Computed values

Ge7Si (R3m) by HSE06 => computed minimum direct band gap 0.88 eV, computed band gap including spin-orbit coupling 0.79 eV
vanadium molybdenum oxide V2Mo2O11 (P-1) by HSE06 => computed minimum direct band gap 2.72 eV